Calculated properties

Calculations on a Ge dangling bond backed by two Si and one Ge near the interface of SiO₂ on relaxed Si₀.₂₅Ge₀.₇₅(001) (1.4 Å into the Si0.25Ge0.75 from interface 1, total charge 0, reaction: Ge• + H2O → Ge-OH + H) with r²SCAN+rVV10 (remark: one path at one site in one model; the released atom ends up bonded, not free; not checked against measurements) yield an energy of the initial state with respect to the neutral dangling bond plus free H₂O of -0.27 eV, an E_TS relative to neutral DB + H₂O(g) of 1.18 eV and an E_FS − E(DB⁰) − E(H₂O, gas) of 0.23 eV.